DFT results

According to PBEsol on r2SCAN+rVV10 geometries, a freestanding ZrO₂ membrane with (011) faces and 8 cation layers, derived from the antipolar orthorhombic Pbca polymorph (6 adsorbed H₂O per face per 74 Å² surface unit cell, indices based on a 10.1 × 5.3 × 5.1 Å unit cell) (remark: the same calculation in r2SCAN+rVV10 missed its lab check) has a surface energy (mean of both faces, relative to the crystal and free H2O at 0 K) of -0.23 J/m2 and an energy change from the bare film (per H2O taken up, negative if favorable) of -1.415 eV.
According to DD-RSH-CAM, a silver dopant on an indium site in IGZO (space group R3m) has a distance from the Ag atom to its nearest neighbour, O (charge +2) of 2.00 Å, a displacement of the Ag atom from the lattice site (charge +2) of 0.02 Å, a distance from the Ag atom to its nearest neighbour, O (charge +1) of 2.02 Å, a displacement of the Ag atom from the lattice site (charge +1) of 0.03 Å, a distance from the Ag atom to its nearest neighbour, O (charge 0) of 2.18 Å and a displacement of the Ag atom from the lattice site (charge 0) of 0.01 Å.
At the DFT (r2SCAN) level, a fluorine dopant on a carbon site in 4H-carborundum (polytype: 4H, site: C (hexagonal), charge: +3 e) shows a displacement of F from the lattice site of 0.21 Å.
According to r2SCAN+rVV10//rev-vdW-DF2, the reaction of Cu(C₂H₅)* with H* forming Cu* and C₂H₆* on Cu(111) (remark: this method puts whole depositions too far uphill) has a reaction energy (each species adsorbed separately) of -0.42 eV.
According to DFT (r2SCAN), an In atom (bonded to 5 O at 2.05 to 2.13 Å) in amorphous In-Ga oxide (In:Ga = 2:1) (defect-free, quenched sample 2) (remark: such values missed their lab check, which had only other elements; a learned potential made the glass) has a quadrupole coupling C_Q of ¹¹⁵In of 250 MHz and a field-gradient asymmetry η of 0.60.
According to HSE06 (relaxed in HSE06), N_O in amorphous Ga-Zn oxide (Ga:Zn = 1:2) (O site, originally CN = 3 with r(O–Ga) = 1.86, 1.87 Å and r(O–Zn) = 2.00 Å) (remark: a learned potential made the glass; not checked against measurements, and a related check on crystals missed; the RPA puts such levels lower in energy; one site in one model) has a transition level below conduction band (+1/-1) of 1.21 eV.
According to BEEF-vdW on rescaled rev-vdW-DF2 geometries, near-surface diffusion of C deeper into Al/Ni-terminated NiAl(110) (1.4 C atoms per nm², from the lowest-energy adsorption site to the lowest-energy subsurface site at depth ≤ 2.15 Å) (remark: not checked against measurements) has an overall barrier (without zero-point energy) of 0.95 eV.
At the ωB97M-V//ωB97X-D3(BJ) level, the gas-phase ion-pair formation e⁻ + Zr(NMe2)(OH)2 → Zr(NMe2)(OH)⁺ + OH⁻ + e⁻ (remark: not checked against measurements) shows a thermochemical threshold energy at 0 K of 9.64 eV.
At the PBEsol on HSE06 geometries level, C on Si's site next to C on Si's site in α-quartz SiO2 (space group P3221) (charge +1, spin 1/2, about C1 symmetry, nucleus: O with 2 Si at 1.60 to 1.61 Å, 2.6 Å from the atom with the most spin) shows an isotropic ¹⁷O hyperfine coupling a of -7.91 MHz, an axial ¹⁷O hyperfine coupling b (A∥ = a + 2b) of -5.25 MHz, a quadrupole coupling eQVzz/h of ¹⁷O of -4.91 MHz and a net spin on the atom (in its Voronoi cell) of 0.030 electrons.
At the harmonic transition-state theory on optB88-vdW//rev-vdW-DF2 level, the reaction RhO(CH2CHCH2)* → Rh(CH2CHCH2)* + O* on Rh(111) (remark: the same calculation in rev-vdW-DF2 missed its lab check on barriers) shows a log10 of the forward rate constant in s⁻¹ (200 °C) of 11.1, a log10 of the forward rate constant in s⁻¹ (300 °C) of 11.4, a log10 of the forward rate constant in s⁻¹ (400 °C) of 11.6 and a log10 of the backward rate constant in s⁻¹ (300 °C, per site at unit coverages) of 11.0.
According to DFT (r2SCAN), a Ga atom (with a share of the trapped electrons; neighbours O at 1.84, 1.89 and 1.95 Å; nearest metal Zn at 2.34 Å; 2.46 Å from the defect) at an O vacancy holding one H (charge -1; as H on metal; the missing O was bonded to 2 Ga and 1 Zn; nearest metals Ga at 1.7 Å, Zn at 1.8 Å, Ga at 2.5 Å, Zn at 3.1 Å and Zn at 3.3 Å) in amorphous Ga-Zn mixed oxide with a molar Ga-to-Zn ratio of 1:5 (remark: a learned potential made the glass; metals trap two of the electrons, and in HSE06 such forms are almost never as stable as charge +1) has a gain of s electrons in the atom's sphere (relative to the same atom without the defect) of 0.09.
According to ωB97M-V//ωB97X-D3(BJ), the gas-phase ion-pair formation e⁻ + CHF2CF2CHF2 → CHF2CF2⁻ + CHF2⁺ + e⁻ (parent molecule: 1,1,2,2,3,3-hexafluoropropane) (remark: not checked against measurements) has a thermochemical threshold energy at 0 K of 10.92 eV.
According to PBE0-D3(BJ)//ωB97X-D3(BJ), the appearance of F⁺ from gaseous ScFCl₂ under electron impact (co-products: ScCl₂ + 2 e⁻) (remark: not checked against measurements) has a thermochemical threshold energy at 0 K of 24.12 eV.
At the hybrid DFT (HSE06) level, a near-interfacial N-DB (backed by 2 Si, H added) in the Si₃N₄/Si(001) stack (d_int = 0.1 Å (in Si, from interface #2)) (remark: one site in one model; a lower structure may be missing; this method missed its lab check) shows a binding energy (positive if bound) relative to a free H atom (charge 0 before and after) of 4.21 eV, a binding energy (positive if bound) relative to a free H atom (Fermi level at the VBM of Si) of 4.21 eV, a binding energy (positive if bound) relative to a free H atom (Fermi level at mid-gap of Si) of 3.75 eV and a binding energy (positive if bound) relative to a free H atom (Fermi level at the CBM of Si) of 3.19 eV.
At the DFT (PBEsol) level, wurtzite AlN co-doped with Mg (8.33% of cation sites) and Hf (8.33% of cation sites) (film orientation (0001), -1% biaxial strain, Al₄₀Mg₄Hf₄N₄₈ simulation cell, one quasi-random structure) (remark: the same calculation in r2SCAN+rVV10 missed its lab check) shows an optical permittivity perpendicular to c of 4.87 and an optical permittivity along c of 5.18.
According to ωB97M-V//ωB97X-D3(BJ), the breakup of free Mo(CO)₄(NH₃)⁺ into the CO⁺ fragment ion and its neutral partner Mo(CO)₃(NH₃) (remark: not checked against measurements; far from the other functionals) has a dissociation energy at 0 K of 8.62 eV.
According to DFT (r2SCAN), an O atom (bonded to 1 Ga and 2 Zn; 3.28 Å from the defect) at an O vacancy holding one H (charge +1; as H on metal; the missing O was bonded to 1 In, 1 Ga and 1 Zn; nearest metals Zn at 1.7 Å, Ga at 2.0 Å, In at 2.6 Å, Ga at 3.1 Å and Ga at 3.2 Å) in a-InGaZnO (In:Ga:Zn = 1:3:2) (remark: such values missed their lab check; a learned potential made the glass) has a quadrupole coupling C_Q of ¹⁷O of -3.49 MHz and a field-gradient asymmetry η of 0.85.
At the r2SCAN-D4//PBE0-D3(BJ) level, the gas-phase reaction [Ta(OEt)5]2 → 2 Ta(OEt)5 (remark: not checked against measurements) shows a dissociation enthalpy at 298 K of 150.1 kJ/mol.
According to PBEsol on rescaled r2SCAN geometries, O at a vacancy trap on the Ru sublattice of ruthenium monoaluminide (space group Pm3̄m) (O coordinated by 2 Al and 3 Ru) (remark: not checked against measurements) has a binding energy of interstitial O to the vacancy (positive if they attract, without zero-point energy) of 0.95 eV and a binding energy of interstitial O to the vacancy (positive if they attract, with zero-point energy from r2SCAN) of 0.95 eV.
At the rev-vdW-DF2 level, Ti(cyclo[CCHCHCHCHCH])(C₆H₆)* dissociation to Ti(C₆H₆)* + cyclo[CCHCHCHCHCH]* over the N/Ti-terminated (100) facet of TiN (remark: this method puts whole depositions too far uphill) shows a reaction energy (each species adsorbed separately) of 1.29 eV.
According to PBEsol on HSE06 geometries, a nitrogen dopant on an arsenic site neighboring the gallium vacancy in gallium monoarsenide (charge -2, spin 1/2, about C1 symmetry, nucleus: Ga with 4 As at 2.47 to 2.50 Å, 5.77 Å from the atom with the most spin) has a net spin on the atom (in its Voronoi cell) of 0.031 electrons.
At the ωB97M-V//ωB97X-D3(BJ) level, gaseous MoO2Cl(NEt2) (name: chloro(diethylamido)dioxomolybdenum) shows a Mo 4d share of the extra electron's orbital in the relaxed anion of 64 %, a O 2p share of the extra electron's orbital in the relaxed anion of 18 %, a Cl 3p share of the extra electron's orbital in the relaxed anion of 8 %, a share of the extra electron's orbital in the relaxed anion that lies outside the free atoms' occupied shells of 5 % and a root-mean-square radius of the extra electron's orbital in the relaxed anion of 1.6 Å.
According to RPBE//rev-vdW-DF2, the reaction Ru(cyclo[CH2CHCHCHCHCH])(cymene)* → Ru(cymene)* + cyclo[CH2CHCHCHCHCH]* on Ru(10-15) (cymene: p-cymene) has an activation barrier from the adsorbed reactant of 0.23 eV.
At the r2SCAN+rVV10 level, an antiparallel bilayer of CdI2-type CaCl2 on InSe in AbbA BaC stacking (registry given bottom first, anions in caps, strained to a shared lattice constant a) (remark: not checked against measurements) shows an interlayer spacing between the facing atomic planes of 3.077 Å, an electrostatic potential step (vacuum above minus below) of 43.1 mV, an interlayer shear mode of rigid layers of 18.4 cm-1, an interlayer breathing mode of rigid layers of 33.0 cm-1 and an electron transfer from the lower layer to the upper of -1.04 ×10¹² cm⁻².